First-principles data

Compound & System & Functional & Remark & Mean bond length ⟨r⟩ of the stretching bonds [Å] \\
\hline
α-cristobalite SiO2(101) with 4.9 single silanols per nm² & band of the O-H stretch of hydrogen-bonded OH bonded to Si and Zr (one mode per cell) at the reacting site after the step O-SiMe3* + ZrCl4 → O-ZrCl3* + SiMe3Cl (earlier: SiMe3(NMe2) binds at O-H and loses NMe2 as HNMe2), 1.6 nm² cell & rev-vdW-DF2 & the product may have lower forms & 0.988 \\